Simulation summary

With ωB97X-D3(BJ), we obtain for gaseous PCl2(OiPr) (name: dichloro(isopropoxy)phosphine) a centre-to-ligand P–Cl distance of 2.075 Å, a P-O internuclear distance of 1.585 Å, a ∠Cl–P–Cl of 98 ° and a Cl–P–O angle of 102 °.
Calculations on the reaction Si-O + H2 → Si-H + H-O of one molecule with one Si-O bond in amorphous SiOC (9 at.% C, no H, modeled as Si₄₂C₁₀O₆₄) (one representative site, d(Si–O) = 1.61 Å, ∠Si–O–Si = 129°, attacked Si bound to 4 O, leaving O to 2 Si) with r2SCAN+rVV10 (remark: this method missed its lab check on reaction energies; the glass is a bond-switching model; the attacked bond doesn't fully break) yield an energy of reaction from the separated gas molecule and glass, negative when energetically favored of 1.47 eV.
Calculations on the reaction O-H* + HfCl4 → O-HfCl3* + HCl (first ligand exchange) on AlN(10-10) with OH on every surface Al and H on every surface N, one per atom (0.93 nm² supercell) with transition-state theory on r2SCAN+rVV10 (remark: this method missed its lab check on barriers; a lower path may exist) yield a log10[k(100 °C)/s⁻¹], starting from the adsorbed state of -3.8, a log10[k(200 °C)/s⁻¹], starting from the adsorbed state of -0.3, a log10[k(300 °C)/s⁻¹], starting from the adsorbed state of 1.9 and a log10[k(400 °C)/s⁻¹], starting from the adsorbed state of 3.5.
Calculations on a T-phase (P42/nmc) ZrO₂ (112) film with 8 layers of metal ions and vacuum on both sides (Miller indices referred to a 3.6 × 3.6 × 5.2 Å cell, 3 NH₃ adsorbed per 37 Å² surface cell on each side) with r2SCAN+rVV10 (remark: not checked against measurements; it may have no barrier to the lower form; only metastable) yield an in-plane surface stress τ in the direction of the 5.08 Å cell vector (positive in tension) of -1.73 N/m, a surface stress perpendicular to the 5.08 Å cell edge (tensile positive) of 2.93 N/m and a magnitude of the surface stress fxy (x along the 5.08 Å cell edge) of 0.11 N/m.
Calculations on gaseous BBr2(SH) (name: dibromo(sulfanyl)borane) with ωB97M-V without VV10//ωB97X-D3(BJ) (remark: not checked against measurements) yield a static electronic polarizability (αxx + αyy + αzz)/3 of 11.6 Å³.
Calculations on CH₃C* → CH₂C* + H* on Rh(211) with harmonic transition-state theory on r2SCAN+rVV10//rev-vdW-DF2 (remark: the same calculation in rev-vdW-DF2 missed its lab check on barriers; the slab's lower magnetic state isn't used) yield a log10 of the rate constant of the forward reaction in s⁻¹ at 200 °C of 6.9, a log10 of the rate constant of the forward reaction in s⁻¹ at 300 °C of 7.9, a log10 of the rate constant of the forward reaction in s⁻¹ at 400 °C of 8.6 and a 300 °C reverse rate constant per site at unit coverages, log10(k/s⁻¹) of 5.1.
Calculations on wurtzite Zn0.67Mg0.33O with In on 8.33% of the cation sites and compensating vacancies on 4.17% of the cation sites (stress-free, one quasi-random Zn26Mg16In4O48 cell) with r2SCAN+rVV10 (remark: this method missed its lab check) yield an electronic dielectric constant in the basal plane of 3.69 and an ε∞ (E ∥ c) of 3.78.
With DFT-r2SCAN, we obtain for cobalt at the silicon position in zirconium disilicide in Cmcm, orthorhombic (Si (4c), 1NN: Si, 2.39 Å) (remark: it's magnetic in only some functionals) a ΔV_rel, 216-site supercell of 0.2 Å³, a shortest defect–Si distance of 2.22 Å, an off-center displacement of the Co defect atom of 0.08 Å, a net atomic charge of the Co defect atom from Bader analysis of -0.94 e and a local magnetic moment of the Co defect atom, positive when parallel to the cell's total moment of 1.14 μ_B.
Calculations on the aqueous cleavage of the Si-O bond of SiF3-OSi(CH3)3 (a cluster model of a silylated oxide or low-k film) by HF (3 further explicit waters, etchant at 1 mol/L, associative path) with ωB97M-V/SMD//B3LYP-D4 (remark: this method missed its lab check) yield a Gibbs free energy of activation ΔG‡ at 25 °C for the greatest climb from the reactants or any previously reached minimum of 43.3 kJ mol⁻¹, a base-10 logarithm of the per-bond Eyring rate in s⁻¹ at 25 °C and an etchant concentration of 1 mol L⁻¹ of 5.2 and a log_10 of the second-order transition-state theory rate constant per bond in M⁻¹ s⁻¹ (25 °C, dilute limit) of 5.2.
Calculations on the reaction N-[C3H7Cl2Si]* + Ru(EtCp)2 → N-Ru(EtCp)* + [C3H7Cl2Si]EtCp (Ru(EtCp)2 = bis(ethylcyclopentadienyl)ruthenium) at a full inhibitor layer of trichloro(propyl)silane (bound by Si(nPr)Cl3 + H* → SiC3H7Cl2* + HCl; 2.6 per nm²), less one molecule per cell, on amorphous Si₃N₄ with surface densities of 4.3 NH₂ and 4.3 NH per nm² (surface cell area 1.16 nm²) with r2SCAN+rVV10 (remark: not checked against measurements; its edge-sharing tetrahedra may be unusually reactive; one patch of a glass that a learned potential made; the separated products may be too high; the slab has a lower form) yield a reaction energy to the fully separated products, referenced to the separated reactants of 3.21 eV.
With RPBE ΔSCF on r2SCAN+rVV10 geometries, we obtain for an O atom (bonded to H and C; donating an H bond to O) of intact adsorbed acetylacetone (enol) on bare Cu(111) (coverage 1.14 per nm²) (remark: not checked against measurements) a core-level O 1s binding-energy shift (relative to O bonded to H and C in gaseous Hacac, after adding the adsorbate-free surface's work function) of -1.12 eV.
Calculations on interstitial H in amorphous In-Zn oxide (In:Zn = 1:3) (charge 0, with H bonded to Zn at 1.71 Å, Zn at 2.13 Å, and 2.48 Å from the nearest O) with DFT-r2SCAN (remark: a learned potential made the glass) yield a q_Bader(H) of -0.20 e.
Calculations on a Ga atom (bonded to 4 O; 3.61 Å from the defect) at interstitial H (charge -1; as H on metal; nearest metals Zn at 1.6 Å, In at 1.9 Å, In at 3.0 Å, Zn at 3.3 Å and Zn at 3.3 Å) in amorphous oxide with a metal composition of In:Ga:Zn = 2:2:1 with HSE06 on r2SCAN geometries (remark: such values missed their lab check; a learned potential made the glass; usually not the lowest form at this charge; includes a lasting rearrangement of the glass) yield a ⁷¹Ga quadrupole coupling C_Q (eQV_zz/h) of 22.1 MHz.
With a collision-limit estimate on ωB97M-V//PBE0-D3(BJ), we obtain for the gas-phase reaction Pt(CO)3(py) → Pt(CO)2(py) + CO (py: pyridine) (remark: not checked against measurements) a log10(k∞,max/s⁻¹) at 200 °C of 11.4 and a log10(k∞,max/s⁻¹) at 300 °C of 12.5.
Calculations on bis(cyclopentadienyl)dihydridomolybdenum adsorbed on bare (110) face of molybdenum (surface cell area 1.12 nm²) with optB88-vdW//r2SCAN+rVV10 (remark: not checked against measurements; the adsorbed molecule has a nearly broken bond) yield an adsorption energy of the intact molecule, negative when bound of -3.04 eV.
Calculations on the adsorbed Ta(CH₃OH)N species on the N-terminated (10-11) facet of ε-phase TaN with rev-vdW-DF2 yield a shortest Ta–N bond length between adsorbate and surface of 2.18 Å, a shortest adsorbate-surface Ta-Ta bond length of 2.67 Å, a shortest N–Ta bond length between adsorbate and surface of 2.06 Å, a length of the C–H bond in the adsorbed state of 1.10 Å, a length of the Ta–O bond in the adsorbed state of 2.19 Å and a length of the C–O bond in the adsorbed state of 1.45 Å.